Computed values

With PBE+D3(BJ), we obtain for neutral Se on the Mo site in MoWS₂Se₂ in P6̄m2, #187 (24-atom host supercell) an average outward movement of the atoms coordinating the defect site of 0.187 Å and a maximum atomic displacement in the host lattice of 0.458 Å.
With r²SCAN, we obtain for a neutral missing B atom in AlB2-type MoB₂ (24-atom host supercell) an average outward movement of the atoms coordinating the defect site of -0.019 Å and a maximum atomic displacement in the host lattice of 0.099 Å.
With GGA-PBEsol, we obtain for a neutral Ti vacancy in BaSrTi2O6 in I4mm (30-atom cell) an average outward movement of the atoms coordinating the defect site of 0.105 Å and a maximum atomic displacement in the host lattice of 0.196 Å.
With r²SCAN, we obtain for a neutral Cu-on-Ag antisite in L12 Cu3Ag in Pm-3m (32-atom cell) an average outward movement of the atoms coordinating the defect site of -0.062 Å and a maximum atomic displacement in the host lattice of 0.062 Å.
Calculations on a neutral missing Pt atom (5-fold site) in molybdenum platinum silicide (MoPt₂Si₃) in Pmc2₁, #26 (24-atom host supercell) with r²SCAN yield an average outward movement of the atoms coordinating the defect site of -0.077 Å and a maximum atomic displacement in the host lattice of 0.190 Å.
With GGA-PBEsol, we obtain for a neutral I vacancy in CsI in Fm-3m (32-atom cell) an average outward movement of the atoms coordinating the defect site of -0.003 Å and a maximum atomic displacement in the host lattice of 0.004 Å.
With GGA-PBE, we obtain for a neutral missing Be atom (site 1 of 3) in Be₁₂Pt intermetallic in I4/mmm, #139 (52-atom host supercell) an average outward movement of the atoms coordinating the defect site of -0.009 Å and a maximum atomic displacement in the host lattice of 0.319 Å.
With r²SCAN, we obtain for neutral Ge on the Si site (site 1 of 9) in GeSi₉ in Cm, #8 (30-atom host supercell) an average outward movement of the atoms coordinating the defect site of 0.035 Å and a maximum atomic displacement in the host lattice of 0.036 Å.
With r2SCAN+D3(BJ), we obtain for a neutral missing O atom in hafnium oxide (HfO₂) in P3̄m1, #164 (27-atom host supercell) an average outward movement of the atoms coordinating the defect site of 0.012 Å and a maximum atomic displacement in the host lattice of 0.045 Å.
With PBE+D3(BJ), we obtain for a neutral Se-on-S antisite (site 1 of 2) in Ga4Se3S in P3m1 (48-atom cell) an average outward movement of the atoms coordinating the defect site of 0.057 Å and a maximum atomic displacement in the host lattice of 0.058 Å.
Calculations on a neutral missing In atom (next to 3 As and 1 Sb) in In₄PAs₂Sb in P3m1, #156 (32-atom host supercell) with r²SCAN yield an average outward movement of the atoms coordinating the defect site of -0.252 Å and a maximum atomic displacement in the host lattice of 0.400 Å.
With GGA-PBE, we obtain for a neutral missing As atom in Ti₂BaAs₂O in P4/mmm, #123 (24-atom host supercell) an average outward movement of the atoms coordinating the defect site of 0.101 Å and a maximum atomic displacement in the host lattice of 0.137 Å.
Calculations on a neutral missing Y atom (site 2 of 2) in yttrium tantalum niobium oxide (Y₂TaNbO₈) in C2, #5 (24-atom host supercell) with GGA-PBEsol yield an average outward movement of the atoms coordinating the defect site of 0.144 Å and a maximum atomic displacement in the host lattice of 0.297 Å.
Calculations on a neutral missing Y atom in yttrium scandium nitride (YSc₂N₃) in C2/m, #12 (24-atom host supercell) with GGA-PBE yield an average outward movement of the atoms coordinating the defect site of 0.101 Å and a maximum atomic displacement in the host lattice of 0.131 Å.
Calculations on a neutral Al vacancy in α-Al2O3 in R-3c (40-atom cell) with GGA-PBE yield an average outward movement of the atoms coordinating the defect site of 0.163 Å and a maximum atomic displacement in the host lattice of 0.226 Å.
With r²SCAN, we obtain for a neutral missing Sb atom (site 2 of 2) in Ga₄PAsSb₂ in P1, #1 (32-atom host supercell) an average outward movement of the atoms coordinating the defect site of -0.332 Å and a maximum atomic displacement in the host lattice of 0.941 Å.
Calculations on a neutral missing vanadium atom (site 1 of 2) in vanadium nitride (VN) in P6₃/mmc, #194 (32-atom host supercell) with GGA-PBE yield an average outward movement of the atoms coordinating the defect site of 0.087 Å and a maximum atomic displacement in the host lattice of 0.165 Å.
Calculations on a neutral missing Pt atom in Cu₆PtGa intermetallic in P4/mmm, #123 (32-atom host supercell) with GGA-PBE yield an average outward movement of the atoms coordinating the defect site of -0.051 Å and a maximum atomic displacement in the host lattice of 0.060 Å.
With GGA-PBEsol, we obtain for a neutral missing Si atom (site 1 of 2) in Ge₁₃Si₃ in Cm, #8 (32-atom host supercell) an average outward movement of the atoms coordinating the defect site of -0.272 Å and a maximum atomic displacement in the host lattice of 0.360 Å.
Calculations on neutral S on the Sb site in Sb₂S₃ in R3̄m, #166 (biaxially strained by +1.5% in the (0001) plane, cell of 35 atoms) with PBE+D3(BJ) yield an average outward movement of the atoms coordinating the defect site of -0.005 Å and a maximum atomic displacement in the host lattice of 0.153 Å.
Calculations on neutral Br on the Cl site (site 2 of 2) in K₅Cl₃Br₂ in C2/m, #12 (30-atom host supercell) with GGA-PBE yield an average outward movement of the atoms coordinating the defect site of 0.072 Å and a maximum atomic displacement in the host lattice of 0.089 Å.
With r²SCAN, we obtain for a neutral missing Sb atom (4-fold site) in lanthanum palladium antimonide (LaPd₂Sb₂) in P4/nmm, #129 (30-atom host supercell) an average outward movement of the atoms coordinating the defect site of -0.010 Å and a maximum atomic displacement in the host lattice of 0.153 Å.
With GGA-PBEsol, we obtain for a neutral missing Ti atom in titanium cobalt nickel silicide (TiCoNiSi₆) in P3m1, #156 (36-atom host supercell) an average outward movement of the atoms coordinating the defect site of -0.058 Å and a maximum atomic displacement in the host lattice of 0.085 Å.
Calculations on a neutral missing Al atom (site 2 of 3) in indium gallium aluminum nitride (InGa₂Al₃N₆) in Cm, #8 (24-atom host supercell) with GGA-PBE yield an average outward movement of the atoms coordinating the defect site of 0.210 Å and a maximum atomic displacement in the host lattice of 0.248 Å.